First-principles data

## ordered Ta0.5Nb0.5N [P-6, #174]
DFT-PBE results
ΔH_f: -1.28 eV atom⁻¹